crystal; system; functional; remark; mean bond distance of the stretching bonds [Å]
OH-terminated α-cristobalite SiO₂(101) with 4.9 single Si-OH groups per nm²; "band of the Si-O stretch of OH bonded to Si (mixed with the motion of the slab's own bonds; 2 modes per cell) at the reacting site after the step O-H* + SiH2I2 → O-SiH2I* + HI, 1.6 nm² cell"; DFT-PBEsol; the product may have lower forms; 1.635